Simulation summary

According to PBEsol, a P substitutional on Se (P<sub>Se</sub>) in Cs<sub>2</sub>Pt<sub>3</sub>Se<sub>4</sub> [Fmmm] (site fraction 1/16) has a net spin magnetization integrated over the cell of 0.994 Bohr magnetons and a maximum local spin moment of 0.161 Bohr magnetons.

At the HSE12s level, the (11-20) surface of SrZrPI [R3m] (8.1 Å film) shows a calculated smallest direct gap of 0.227 eV.

At the SOGGA level, Y<sub>3</sub>Zn<sub>2</sub>Al<sub>7</sub> [R-3m] (remark: doubtful) shows a D(E) averaged from about 0.4 eV below to about 0.4 eV above E<sub>F</sub> of 0.350 states/eV per atom.

At the HSE06 level, a neutral vacancy on the vanadium sublattice (v<sub>V</sub>) (site 1 of 2) in V<sub>2</sub>NbTa<sub>2</sub>C<sub>5</sub> [R3m] (periodic cell with 40 atoms) shows a D(E) averaged from about 0.4 eV below to about 0.4 eV above E<sub>F</sub> of 0.285 states/eV per atom.

At the r2SCAN level, a Te substitutional on As (Te<sub>As</sub>) (site 1 of 4) in CdAl<sub>4</sub>As<sub>4</sub>Se [R3m] (site fraction 1/16) shows a lattice parameter a of 4.075 angstrom, a cell length c of 50.40 angstrom, a mean dopant-site bond length (CN = 4) of 2.741 angstrom and a relative change in volume per atom of 1.300 %.

According to PBEsol, a neutral native Ga interstitial (Ga<sub>i</sub>) in Sr<sub>3</sub>Ga<sub>2</sub>As<sub>4</sub> [C2/c] (36-atom host supercell, chemical potentials taken from the elemental phases) has an energy of formation of 1.50 eV.

At the HSE06 level, a Cl substitutional on N (Cl<sub>N</sub>) (site 2 of 2) in Nb<sub>8</sub>CN<sub>3</sub> [P-3m1] (site fraction 1/12) shows a substitution energy of 5.03 eV.

According to HSE06, the (100) surface of CsCu<sub>2</sub>Cl<sub>2</sub>I [P2<sub>1</sub>/m] (21.2 Å slab) has a VBM depth below vacuum of 5.42 eV.

According to r2SCAN, the (10-10) surface of ZrOsAs [P-62m] (11.3 Å film) has a D(E) averaged from about 0.2 eV below to about 0.2 eV above E<sub>F</sub> of 0.499 states/eV per atom.

At the HSE12 level, a neutral N interstitial in YbPtSb [F-43m] (24-atom cell) shows a D(E) averaged from about 0.4 eV below to about 0.4 eV above E<sub>F</sub> of 0.484 states/eV per atom.

According to r2SCAN, InGa<sub>3</sub>Al<sub>4</sub>As<sub>8</sub> [C2] has a lattice parameter a of 11.45 angstrom, a unit cell dimension b of 11.46 angstrom and a cell length c of 8.096 angstrom.

At the LDA level, TiAl<sub>12</sub> [Im-3] shows a calculated E<sub>g</sub> of 0.00 eV.

According to HSE06, a neutral vacancy on the Br sublattice (V<sub>Br</sub>) in KIBr<sub>2</sub> [R-3m] (periodic cell with 28 atoms) has a calculated highest occupied to lowest unoccupied eigenvalue gap of 1.708 eV, a net spin magnetization integrated over the cell of 1 Bohr magnetons and a maximum local spin moment of 0.480 Bohr magnetons.

At the HSE06 level, the (10-10) surface of YNb<sub>2</sub>B<sub>6</sub> [P6/mmm] (14.1 Å slab) shows a calculated E<sub>g</sub> of 0.00 eV.

According to WC, a Bi substitutional on Te (Bi<sub>Te</sub>) (site 1 of 3) in a sheet of WMoSeTe<sub>3</sub> (site fraction 1/18) (remark: doubtful: it includes the strain energy of another functional's geometry) has a substitution energy of 1.56 eV.

According to r²SCAN+rVV10, the (100) surface of NbW<sub>2</sub> [Cmmm] (8.0 Å slab) (remark: doubtful: it includes the strain energy of another functional's geometry) has an E<sub>surf</sub> of 4.12 J m-2.

At the EAM (force field) level, the (001) surface of FePdNi<sub>3</sub> [P-1] (10.7 Å slab) shows an E<sub>surf</sub> of 1.94 J m-2.

At the r2SCAN level, the (10-10) surface of Y<sub>3</sub>CuAl<sub>5</sub> [P-62m] (18.1 Å slab) shows a D(E) averaged from about 0.2 eV below to about 0.2 eV above E<sub>F</sub> of 0.391 states/eV per atom.

At the HSE06 level, a Te substitutional on Nb (Te<sub>Nb</sub>) in Ca<sub>2</sub>Nb<sub>2</sub>O<sub>7</sub> [Fd-3m] (site fraction 1/8) shows a calculated largest eigenvalue gap in the neighborhood of the Fermi level of 1.193 eV, a calculated highest occupied to lowest unoccupied eigenvalue gap of 0.545 eV, a net spin magnetization integrated over the cell of 1 Bohr magnetons and a maximum local spin moment of 0.173 Bohr magnetons. When undoped Ca2Nb2O7 (phase not stated) is measured, the band gap is 4.3 eV (powder).

According to optB88-vdW, a sheet of ordered WSe<sub>0.5</sub>Te<sub>1.5</sub> [Cm] (thickness of 4 layers) (remark: doubtful) has an electron affinity (EA) of 3.77 eV.

At the r²SCAN+rVV10 level, Pb substituting for Si in Sc3SiC [Pm-3m] (1 in 8) shows a substitution energy of -0.23 eV.

At the r²SCAN+D3(BJ)-ATM level, Pd<sub>4</sub>Au<sub>3</sub> [Immm] (remark: doubtful: it includes the strain energy of another functional's geometry) shows a formation energy of -0.09 eV per atom.

At the LDA level, a Te substitutional on I (Te<sub>I</sub>) (site 1 of 4) in TlAlI<sub>4</sub> [P2<sub>1</sub>/c] (site fraction 1/16) shows a net spin magnetization integrated over the cell of 1 Bohr magnetons and a maximum local spin moment of 0.750 Bohr magnetons.

At the HSE12s level, the (11-20) surface of MgSc<sub>4</sub>PdCu<sub>2</sub> [R-3m] (11.7 Å slab) shows a calculated E<sub>g</sub> of 0.00 eV.